Computed values

With PBE, we obtain for KRb3Hg2O4 [Amm2] (remark: doubtful) a mean distance from Hg to its 2 nearest neighbours of 1.984 Å.